With PBEsol+D3(BJ), we obtain for Li2Ba2BiAs (P-6m2) a hole effective mass (harmonic mean over directions) of 0.183 m₀.
With HSE06, we obtain for cubic Li9NSe3 (No. 221) a calculated electronic band gap of 3.22 eV.
With r2SCAN, we obtain for orthorhombic La2InGe3Al4 (No. 38) an enthalpy of formation of -0.40 eV per atom.
Calculations on triclinic CuAgHgSiSeTe3 (No. 1) (in the unit cell of NaAgHgSiSeTe3) with HSE06 yield a calculated direct gap Eg,dir of 0.886 eV.
Calculations on trigonal SrMoAsO6 (No. 149) with PBEsol yield an average volume per atom of 13.3 A^3/atom.
With r2SCAN, we obtain for orthorhombic TaAgAl (No. 74) a calculated electronic band gap of 0.00 eV.
With rSCAN, we obtain for RbKPdBr4 (Pmmm) (+3.38% shear strain between [001] and [100]) a strain energy per atom of 0.858 meV atom⁻¹ and a tangential stress of 0.227 GPa.
With PET-OMAD-S (machine-learned potential), we obtain for hexagonal ZrN (zirconium(III) nitride) (No. 189) (ε_biax = -1.2% in the (0001) plane) a min. optical phonon freq. at Γ (imag. as negative) of 167.4 cm⁻¹.
With PET-OMAD-S (machine-learned potential), we obtain for hexagonal AgCu6In (No. 187) (remark: without LO-TO splitting) a highest Γ-point phonon frequency of 224 cm⁻¹.
Calculations on monoclinic TiAg2In (No. 10) with LDA yield an electronic density of states near the Fermi level (within about 0.2 eV) of 0.648 states/eV per atom and an average vF of 3.491 10⁵ m/s.
Calculations on tetragonal CsBe4P2As (No. 123) with mTASK yield a CBM effective mass of 0.35 m₀.
Calculations on cubic MnIn (No. 221) with HISS (remark: not the ground state) yield a net spin moment of 2.26 μB/atom.
With LDA, we obtain for chalcopyrite zinc silicon diphosphide (under 5 GPa) a calculated electronic band gap of 1.15 eV. Experiment gives ZnSiP2 (I-42d) at ambient pressure a band gap of 2.13 eV (77 K, pseudodirect, possibly indirect or defect-related; E perpendicular to c, absorption).
With r2SCAN-L, we obtain for Hf4Si2CN (P-3m1) an average volume per atom of 15.1 A^3/atom.
With LAK, we obtain for Ti3Mo2 (R-3m) an enthalpy of formation of -0.09 eV per atom.
Calculations on monoclinic In3AlSb2Te6 (No. 12) with SevenNet-0 (machine-learned potential) yield an enthalpy of formation of -0.25 eV per atom.